Simulation summary

| Compound | Symmetry | Functional | Remark | Heat of formation [eV/atom] |
|---|---|---|---|---|
| Sn5Ge2Si3 | Imm2 | SCAN | doubtful: it includes the strain energy of another functional's geometry | 0.1 |
| orthorhombic HfNbFe | Imma, orthorhombic | LDA | doubtful: it includes the strain energy of another functional's geometry | -0.2 |
| ZnScTlSSe3 | P1 | SevenNet-l3i5 (machine-learned potential) | - | -0.8 |
| Sr2SeS2 | C2/m | r²SCAN | - | -1.9 |
| rhombohedral BaNiSi₂ | R3m, rhombohedral | PBEsol | - | -0.5 |
| rhombohedral Pb₈S₃SeTe₄ | R3̄m, rhombohedral | MS0 | doubtful: it includes the strain energy of another functional's geometry | -0.4 |
| RbAgGe2 | P4/mmm | AM05 | - | 0.4 |
| tetragonal Ba₃TiSe₅ | I4/mcm, tetragonal | r²SCAN | - | -2.1 |
| orthorhombic TaZr₂TiN₄ | Cmmm, orthorhombic | PBEsol | - | -1.7 |
| rhombohedral Cd₂Hg₃STe₄ | R3m, rhombohedral | PBEsol | - | -0.3 |
| RhPdAg4 | Pmmm | SevenNet-0 (machine-learned potential) | - | 0.1 |
| InAlAsBi | Pmmn | HSE06 | doubtful: it includes the strain energy of another functional's geometry | -0.1 |
| orthorhombic zinc orthogermanate | Imma, orthorhombic | N12 | - | -1.6 |
| trigonal BaGe₂Si₂ | P3̄m1, trigonal | SCAN+rVV10 | doubtful: it includes the strain energy of another functional's geometry | -0.2 |
| GaAlAsBi | R3m | PBEsol | - | -0.1 |
| rhombohedral Ba₂CdCu | R3m, rhombohedral | r²SCAN | - | -0.1 |